Calculated properties

crystal; case; method; bond length H-H (at the defect, 64-site cell, one k-point) [Å]; net spin moment [μB]
zinc telluride (ZnTe); H-H pair (H_i–H_i), 0 charge state, pseudo-D2d; r²SCAN; 0.746; 0